Computed values

antiferrodistortive SrTiO3, fluorine at the oxygen position neighboring aluminum at the titanium position, charge +1, spin 1/2, on the O site with 4 Sr and 2 Ti at a mean 2.49 Å, about C1 symmetry, nucleus: O with 1 Al at 1.87 Å, 1 Ti at 2.18 Å and 3 Sr at 2.72 to 2.82 Å, with the most spin, mean of 2 alike | hybrid DFT (HSE06) (remark: some of the distortion may be the host's own) | isotropic ¹⁷O hyperfine coupling a -43.3 MHz | axial ¹⁷O hyperfine coupling b (A∥ = a + 2b) -72.8 MHz | quadrupole coupling eQVzz/h of ¹⁷O -7.97 MHz | field-gradient asymmetry η 0.40 | net spin on the atom (in its Voronoi cell) 0.462 electrons | net s spin on the atom (in its PAW sphere) 0.009 electrons